{"formula": "Ba3 Nb1 O9 Sr1 Ta1", "sg": "No. 156", "xc": "r2SCAN", "crystallographic density Dx [g/cm3]": 6.510, "mean NN distance [Å]": 2.173, "cell parameter a [Å]": 5.961, "c lattice constant [Å]": 7.605, "mean Ta–neighbor distance (6 nearest neighbors) [Å]": 2.012, "mean Nb–neighbor distance (6 nearest neighbors) [Å]": 2.021}
{"formula": "La2SnSe", "sg": "P4/mmm", "xc": "r2SCAN", "crystallographic density Dx [g/cm3]": 6.093, "mean NN distance [Å]": 3.183, "cell parameter a [Å]": 4.512, "c lattice constant [Å]": 6.367, "⟨dNN⟩ (Sn site, 6-fold coordination) [Å]": 3.188}
{"formula": "potassium silver bismuth arsenide K2Ag4BiAs", "sg": "No. 25", "xc": "r2SCAN", "crystallographic density Dx [g/cm3]": 5.886, "mean NN distance [Å]": 2.931, "cell parameter a [Å]": 4.813, "lattice constant b [Å]": 7.006, "c lattice constant [Å]": 6.638, "⟨dNN⟩ (Ag site, 6-fold coordination) [Å]": 2.823}
{"formula": "As4 Cd1 Ga4 S1", "sg": "No. 160", "xc": "r2SCAN", "crystallographic density Dx [g/cm3]": 5.173, "mean NN distance [Å]": 2.436, "cell parameter a [Å]": 4.020, "c lattice constant [Å]": 49.75, "⟨dNN⟩ (Cd site, 4-fold coordination) [Å]": 2.571}
{"formula": "CuCd2As2O8", "sg": "P-1", "xc": "r2SCAN", "crystallographic density Dx [g/cm3]": 5.302, "mean NN distance [Å]": 1.793, "cell parameter a [Å]": 4.937, "lattice constant b [Å]": 5.744, "c lattice constant [Å]": 6.993, "⟨dNN⟩ (Cd site, 5-fold coordination) [Å]": 2.270}
{"formula": "lithium tantalum niobium oxide Li2Ta3Nb3O16", "sg": "No. 5", "xc": "r2SCAN", "crystallographic density Dx [g/cm3]": 6.589, "mean NN distance [Å]": 1.908, "cell parameter a [Å]": 9.442, "lattice constant b [Å]": 11.58, "c lattice constant [Å]": 5.031, "lattice angle β of the conventional cell [deg]": 90.98}
{"formula": "scandium tantalum oxide ScTaO4", "sg": "No. 65", "xc": "HSE06", "crystallographic density Dx [g/cm3]": 6.775, "mean NN distance [Å]": 1.993, "cell parameter a [Å]": 6.643, "lattice constant b [Å]": 6.864, "c lattice constant [Å]": 3.117, "⟨dNN⟩ (Sc site, 6-fold coordination) [Å]": 2.103}
{"formula": "Fr2 Hg2 Li2 Se1 Te3", "sg": "No. 5", "xc": "r2SCAN", "crystallographic density Dx [g/cm3]": 6.479, "mean NN distance [Å]": 2.995, "cell parameter a [Å]": 6.549, "lattice constant b [Å]": 15.80, "c lattice constant [Å]": 6.551, "lattice angle β of the conventional cell [deg]": 90.27}
{"formula": "Cl4 O4 Sc3 V1", "sg": "No. 42", "xc": "r2SCAN+D3(BJ)", "crystallographic density Dx [g/cm3]": 3.032, "mean NN distance [Å]": 2.164, "cell parameter a [Å]": 6.853, "lattice constant b [Å]": 7.775, "c lattice constant [Å]": 16.10, "mean Sc–neighbor distance (4 nearest neighbors) [Å]": 2.094}
{"formula": "Cu1 Ga1 Hg2 S1 Se1 Te2", "sg": "No. 1", "xc": "r2SCAN", "crystallographic density Dx [g/cm3]": 6.853, "mean NN distance [Å]": 2.476, "cell parameter a [Å]": 5.946, "lattice constant b [Å]": 5.982, "c lattice constant [Å]": 7.417, "mean Te–neighbor distance (4 nearest neighbors) [Å]": 2.718}
{"formula": "Na1 P1 Te2 Zr2", "sg": "No. 166", "xc": "r2SCAN", "crystallographic density Dx [g/cm3]": 5.588, "mean NN distance [Å]": 2.834, "cell parameter a [Å]": 3.946, "c lattice constant [Å]": 32.51, "⟨dNN⟩ (P site, 6-fold coordination) [Å]": 2.639}
{"formula": "silver mercury indium selenide AgHgInSe3", "sg": "No. 8", "xc": "r2SCAN", "crystallographic density Dx [g/cm3]": 6.385, "mean NN distance [Å]": 2.608, "cell parameter a [Å]": 14.32, "lattice constant b [Å]": 4.294, "c lattice constant [Å]": 6.182, "lattice angle β of the conventional cell [deg]": 115.4}
{"formula": "La-Sc-Ir compound LaScIr", "sg": "No. 129", "xc": "r2SCAN", "crystallographic density Dx [g/cm3]": 8.730, "mean NN distance [Å]": 2.712, "cell parameter a [Å]": 4.632, "c lattice constant [Å]": 6.668, "⟨dNN⟩ (Ir site, 5-fold coordination) [Å]": 2.740}
{"formula": "Cu2 Ge1 S2 Se1", "sg": "No. 44", "xc": "r2SCAN", "crystallographic density Dx [g/cm3]": 4.910, "mean NN distance [Å]": 2.279, "cell parameter a [Å]": 3.828, "lattice constant b [Å]": 11.26, "c lattice constant [Å]": 5.379, "⟨dNN⟩ (Ge site, 4-fold coordination) [Å]": 2.343}
{"formula": "Cd2MgBeS2Se2", "sg": "Pm", "xc": "r2SCAN", "crystallographic density Dx [g/cm3]": 4.278, "mean NN distance [Å]": 2.334, "cell parameter a [Å]": 6.634, "lattice constant b [Å]": 4.026, "c lattice constant [Å]": 6.980, "lattice angle β of the conventional cell [deg]": 90.53}
{"formula": "Nb-Ni compound NbNi5", "sg": "No. 65", "xc": "r2SCAN", "crystallographic density Dx [g/cm3]": 9.290, "mean NN distance [Å]": 2.493, "cell parameter a [Å]": 3.599, "lattice constant b [Å]": 10.60, "c lattice constant [Å]": 3.621, "⟨dNN⟩ (Nb site, 12-fold coordination) [Å]": 2.547}